According to r2SCAN+rVV10, rhombohedral In8SnBi6 [R-3, No. 148] has a tin electric field gradient (Vzz) of 4.37 ×10²¹ V/m², a tin electric field gradient (EFG) asymmetry parameter of 0.00, a bismuth electric field gradient (Vzz) of 32.8 ×10²¹ V/m², a bismuth electric field gradient (EFG) asymmetry parameter of 0.13, an unsigned quadrupole coupling constant (QCC) of Bi of 335 MHz and a highest NQR transition frequency for Bi of 55.7 MHz.

According to r²SCAN, rhombohedral SrTiF6 [R-3m, No. 166] has a K0 of 68 GPa.